strontium lanthanum gallate (SrLaGaO4) (Cmcm) / r2SCAN / average Bader charge of Sr 1.58 e / average Bader charge of La 2.12 e / average Bader charge of Ga 1.98 e / average Bader charge of O -1.42 e